At the r2SCAN on r2SCAN+rVV10 geometries level, an isolated slab with 6 metal-atom layers built from bulk ferroelectric Pca21 ZrO2 in the (001) orientation (polar axis c, 1×2 cell, with 2 × (OH⁻ added on the positive face and H⁺ added on the negative face), doped with 1 Ge for Zr per 53 Å² cell, dopants in the outermost cation layer at the polarization's negative face) (remark: the same calculation in r2SCAN+rVV10 missed its lab check) shows a segregation energy from the film's middle (negative if favorable) of -1.308 eV per Ge.
At the r2SCAN+rVV10 level, amorphous LaAlO3 (remark: a learned potential made the glass) shows a mass per unit volume of 4.99 g/cm³.
At the HSE06+rVV10 on r2SCAN+rVV10 geometries level, one tungsten atom on an unsupported, defect-free monolayer of 1T-PtSe2 (where it lands, in a periodic sheet of 48 atoms) shows a HOMO energy relative to the vacuum level on the atom's side of -5.47 eV and a lowest unoccupied eigenvalue aligned to the electrostatic vacuum potential on the atom's side of -4.64 eV.
According to r2SCAN-D4//ωB97X-D3(BJ), the dissociation of SiH2I into SiH2 and I in the gas phase (remark: not checked against measurements) has an energy required to break the bond at T = 0 K of 2.65 eV.
At the r2SCAN+rVV10//rev-vdW-DF2 level, the surface reaction Co(cyclo[CCHCHCHCH])(ads) → Co(ads) + cyclo[CCHCHCHCH](ads) on CoSi2(111) (Si termination) (remark: this method puts whole depositions too far uphill) shows a reaction energy E_rxn, non-interacting separate adsorbates of 0.36 eV.
At the ωB97M-V//PBE0-D3(BJ) level, the gas-phase reaction Si2Cl6 → SiCl4 + SiCl2 (remark: not checked against measurements) shows a reaction enthalpy Δ_rH at T = 298 K of 128.4 kJ/mol.
At the r2SCAN+rVV10//rev-vdW-DF2 level, the dissociation of adsorbed CCCH2O into adsorbed CCCHO and H on Cu(111) (remark: not checked against measurements) shows a reaction energy E_rxn, non-interacting separate adsorbates of 0.25 eV.
At the PBEsol + dilute-defect thermodynamics level, Ni5Al3 in Cmmm (0.2 at.% excess Al, with the a axis shorter than b) (remark: the same calculation in r2SCAN missed its lab check on diffusion in compounds; a lower path may exist) shows an effective activation energy for Al vacancy-mediated diffusion along the a axis at 300 °C (formation + migration) of 4.21 eV, a total effective activation energy Q_a for diffusion parallel to the a axis by the Al antisite/vacancy defect pair at 300 °C, sum of formation and migration terms of 3.04 eV, a Q_eff for a-axis diffusion via divacancies at 300 °C, E_f + E_m of 4.21 eV and an effective diffusion activation energy E_a at 300 °C, Al self-interstitial mechanism, a direction, sum of formation and migration energies of 4.59 eV.
According to r2SCAN+rVV10, the ligand transfer F* + Hacac → acac* + HF, which hands acac to a top Y atom (originally bonded to 8 F) on YF3 (010) (1.66 nm² cell) (remark: not checked against measurements) has a binding energy of the reactant on the surface before reaction (negative if bound) of -1.37 eV, an overall reaction energy, separated reactants to separated products of -0.03 eV, an energy of reaction from the isolated reactants to the adsorbed products, without desorption of -0.96 eV and a desorption energy of the product molecule of 0.93 eV.
According to r2SCAN+rVV10//rev-vdW-DF2, solid C2H8OSi (SMILES COC[SiH3]) (molecular crystal, space group Pna21, 8 formula units per primitive cell) (remark: the same calculation in rev-vdW-DF2 missed its lab check on differences between like compounds) has a static-lattice sublimation energy of 49.8 kJ/mol and a sublimation enthalpy at 298 K, estimated as the static lattice energy magnitude minus 2RT of 44.9 kJ/mol.
At the PBEsol on HSE06 geometries level, an N vacancy (charge +1; 1.5 Å into the amorphous Si3N4 from the interface at the Ga face (0001) of GaN; nearest its centre are Si at 1.6 Å, Si at 1.8 Å and N at 2.4 Å) in a stack of Si3N4/GaN system (polar GaN orientations) (remark: atoms' shifts narrowly missed their lab check; one small model of the interface; a bond of the stack has broken) shows a change in initial-state Si 2p binding energy caused by the defect at one atom 3.4 Å from its centre of 0.23 eV and a change in initial-state N 1s binding energy caused by the defect at one atom 3.6 Å from its centre of 0.47 eV.
At the r2SCAN-D4//ωB97X-D3(BJ) level, the gas-phase reaction e + RhOI2 → RhOI + I⁺ + 2e (remark: not checked against measurements; includes a large, rough spin-orbit shift) shows a thermochemical threshold E_th(0 K) of 12.68 eV.
According to HSE06 on r2SCAN+rVV10 geometries, polar orthorhombic (Pca21) ZrO2 with Mn on 9.38% of the cation sites and compensating vacancies on 4.69% of the O sites (stress-free, one quasi-random Zr29Mn3O61 cell) (remark: not checked against measurements; a more distorted form of the stress-free polar phase is lower) has a calculated band gap (counting any defect levels) of 3.4 eV.
According to HSE06 + Boltzmann transport with a constant mean free path, beta-Ni3Sb in #225 (r2SCAN structure) (remark: the same calculation in r2SCAN missed its lab check; the lattice has imaginary phonons at 295 K in one or more functionals) has an apparent carrier concentration from the magnitude of the mean Hall coefficient at 295 K of 40.2 ×10²² cm⁻³ and a Hall mobility at 295 K normalized to a 1 nm mean free path of 0.230 cm²/(V s).
At the HSE06 level, the Ti interstitial in wurtzite InN in #186 (remark: a lower state may be missing; a further charge may be stable; this method missed its lab check) shows a maximum stable charge state, q_max of 4 e and a minimum stable charge q_min of 0.00 e.
At the HSE06 level, interstitial H near the interface of amorphous HfO2 on amorphous InGaZn4O7 (0.5 Å into the amorphous InGaZn4O7 from interface 2, bonded to 1 O at charge +1, bonded to 2 Zn at charge -1, Fermi level at the VBM of amorphous InGaZn4O7, against H2 molecules) (remark: one site in one model; its depth differs with its charge; not checked against measurements) shows an E_f (q = -1) of 3.16 eV.